Crystal	Symmetry	System	Method	Remark	Result
In4Al3P6Sb	Cm	+4.5% shear strain between [001] and [010]	DFT-PBEsol	without LO-TO splitting	highest zone-center phonon 426 cm-1
Ta2NbAsP2	Amm2	-1% uniaxial strain along [001]	DFT-PBEsol	-	volume 15.9 Å³/atom
SiSn	P-6m2	-1% biaxial strain in the (0001) plane	TM	-	calculated band gap 0.17 eV
HfNb2RuN4	P3m1	-	r2SCAN+SOC	-	density of states within about 0.2 eV of the Fermi level 0.273 states/eV per atom
Bi1 Cu1 Sr1	I4_1md, #109	-	DFT-PBEsol	-	volume 27.1 Å³/atom
Na2YBiO4	P2/m	-	WC	-	hole mass (harmonic mean over directions) 1.000 m_e
Ag2 As1 Bi1 Sc4 Se4	C222, #21	-	MS0	-	volume 29.3 Å³/atom
Ag1 Pt1 Ru1 Ti1	Pmmm, #47	-	DFT-PBEsol	-	bulk modulus 224 GPa